Formula & Space group & Case & Method & V_avg (vs. Li, lower cutoff 0.05 V) [V] & Gravimetric Li capacity (0.05 V lower cut-off) [mAh/g] & Volume expansion on discharge to 0.05 V vs. Li metal [%] \\
\hline
TiNi2ZnSb2 & R3m & metal: Li, role: anode & r2SCAN & 0.72 & 382 & 112 \\
UZr2O6 & Pmmn & - & r2SCAN+rVV10 & 0.44 & 262 & 46 \\
trirutile Cr2WO6 & - & - & r2SCAN & 1.18 & 838 & 99 \\
Sc7U2S10 & Pm & - & r2SCAN+rVV10 & 0.25 & 482 & 84 \\